- OH-functionalized amorphous SiO2 (4.1 groups/nm²), reaction O-H* + SiH3Cl → O-SiH3* + HCl (first ligand exchange), 1.45 nm² cell: r2SCAN+rVV10 (remark: not checked against measurements; one patch of a glass that a learned potential made) E_ads before reaction (negative = bound) -0.56 eV, energy of the separated products relative to the separated reactants -0.12 eV, ΔE from infinitely separated reactants to infinitely separated products for the best of the sites tested -0.20 eV, energy change on going from infinitely separated reactants to surface-bound products, before any desorb -0.56 eV, ΔE_des (gaseous product) 0.44 eV
- otherwise H-covered Ge(001) with a (2×1) reconstruction, reaction GaCl3(g) → GaCl2* + Cl* (dissociative adsorption; GaCl2 goes to the Sn atom and Cl to the Ge atom) at the two atoms of one dimer (bare Ge and bare Sn), 2.56 nm² cell: rev-vdW-DF2//r2SCAN+rVV10 (remark: not checked against measurements) reactant adsorption energy (negative if bound) -1.64 eV, reaction energy for the lowest-energy site found, from separated reactants to product -1.65 eV
- β-Si3N4(0001) surface terminated with 6.0 F and 6.0 NH per nm², ligand transfer F* + AlCl2(CH3) → Cl* + AlFCl(CH3), which hands Cl to a top Si atom (originally bonded to 3 N and 1 F), 1.50 nm² cell: RPBE//r2SCAN+rVV10 (remark: not checked against measurements) reactant adsorption energy before reaction (negative means binding) 0.01 eV, net reaction energy including product desorption, relative to the separated reactants 0.47 eV, E(adsorbed products) − E(separated reactants) 0.45 eV, E_des(product) 0.02 eV
- (111) surface of germanium with one H atop every top-layer Ge atom, etch step (*Ge)GeH2(OH) + H(g) → *Ge• + GeH3(OH)(g) (H• breaking the last Ge-Ge back bond), 1.25 nm² cell: HSE06-D3(BJ)//r2SCAN+rVV10 with a ωB97M-V cluster correction (remark: not checked against measurements) reactant adsorption energy before reaction (negative means binding) 0.04 eV, net reaction energy including product desorption, relative to the separated reactants -0.92 eV, E(adsorbed products) − E(separated reactants) -1.22 eV, E_des(product) 0.30 eV